Simulation summary

Formula & Symmetry & Case & Method & Result \\
\hline
CoNi₂Sn & P4/mmm, tetragonal & - & DFT-LDA & density of states within about 0.2 eV of the Fermi energy 1.173 states/eV per atom; mean Fermi velocity ⟨vF⟩ 1.627 10⁵ m/s; spin polarization near the Fermi level -52.37 %; largest atomic spin magnetic moment 0.675 Bohr magnetons \\
CaAg₂GeO₄ & I222, orthorhombic & - & r2SCAN meta-GGA & density of states within about 0.2 eV of the Fermi energy 0.038 states/eV per atom \\
CoPtCu₅ & Cm, monoclinic & (001)-plane biaxial strain: +2% & vdW-DF-cx & density of states within about 0.2 eV of the Fermi energy 0.723 states/eV per atom; spin polarization near the Fermi level -55.68 %; largest atomic spin magnetic moment 1.564 Bohr magnetons \\
PdAuIn & I4mm, tetragonal & -0.75% strain applied along the [001] axis & DFT-LDA & density of states within about 0.2 eV of the Fermi energy 0.362 states/eV per atom; mean Fermi velocity ⟨vF⟩ 10.37 10⁵ m/s \\
Zr₄Si₂CN & P3̄m1, trigonal & lattice fixed to that of Ti₄Si₂CN & r2SCAN meta-GGA & density of states within about 0.2 eV of the Fermi energy 0.294 states/eV per atom; modulus of rigidity (Hill average) 158.6 GPa; Young's modulus (Voigt–Reuss–Hill average) 418.1 GPa; elastic modulus C11 503.3 GPa; elastic modulus C12 272.5 GPa; elastic modulus C13 332.3 GPa \\
MoSe2 & P21/m & - & HSE06+D3(BJ) & density of states within about 0.2 eV of the Fermi energy 0.073 states/eV per atom \\
Nb₂S₃Te & - & atomically thin sheet, ε = +1.6% along the shortest lattice translation, zero transverse strain & HSE06 hybrid DFT & density of states within about 0.2 eV of the Fermi energy 0.388 states/eV per atom; energy difference ΔE with respect to the unstrained lattice 2.264 meV/atom; uniaxial stress as force per unit width (positive for tension) 1.465 N/m \\
Cs₂Cd₂AsBi & P4mm, tetragonal & - & TM & density of states within about 0.2 eV of the Fermi energy 0.072 states/eV per atom \\
MgZnSiAl₂ & I4mm, tetragonal & - & DFT (PBEsol) & density of states within about 0.2 eV of the Fermi energy 0.318 states/eV per atom \\
Ta₈Mo & I4/mmm, tetragonal & - & DFT-LDA & density of states within about 0.2 eV of the Fermi energy 1.160 states/eV per atom \\
Al4Sb3Se & Cmmm & - & DFT (PBEsol) & density of states within about 0.2 eV of the Fermi energy 0.403 states/eV per atom \\
Co₂NiSn & P4/mmm, tetragonal & - & r2SCAN meta-GGA & density of states within about 0.2 eV of the Fermi energy 0.826 states/eV per atom; mean Fermi velocity ⟨vF⟩ 3.185 10⁵ m/s; spin polarization near the Fermi level -44.12 %; largest atomic spin magnetic moment 1.718 Bohr magnetons \\
Rh₄PtSi₂ & R3̄m, rhombohedral & lattice fixed to that of Rh₄NiSi₂ & AM05 & density of states within about 0.2 eV of the Fermi energy 0.604 states/eV per atom \\
Sn₃Se₂Te₄ & P6̄m2, hexagonal & - & r²SCAN+rVV10 & density of states within about 0.2 eV of the Fermi energy 0.453 states/eV per atom \\
InSbSe₂Te & P3m1, trigonal & - & rev-vdW-DF2 & density of states within about 0.2 eV of the Fermi energy 0.047 states/eV per atom; modulus of rigidity (Hill average) 15.47 GPa; Young's modulus (Voigt–Reuss–Hill average) 40.22 GPa; elastic modulus C11 71.61 GPa; elastic modulus C12 26.94 GPa; elastic modulus C13 17.93 GPa \\
PdNiCuSn & Pmmm, orthorhombic & - & DFT (PBEsol) & density of states within about 0.2 eV of the Fermi energy 0.431 states/eV per atom; mean Fermi velocity ⟨vF⟩ 5.886 10⁵ m/s \\